Computed values

Calculations on a Zn atom (bonded to 4 O; to 3 O without the defect; 3.67 Å from the defect) at an O vacancy (charge +2; the missing O was bonded to 2 In, 1 Ga and 1 Zn; nearest metals Ga at 2.2 Å, In at 2.3 Å, In at 2.6 Å, Zn at 3.7 Å and Zn at 3.7 Å) in amorphous InGaZnO4 of low density (5.53 g/cm³) with LAK on r2SCAN geometries (remark: such values missed their lab check; a learned potential made the glass; includes a lasting rearrangement of the glass) yield a quadrupole coupling C_Q of ⁶⁷Zn of -31.3 MHz.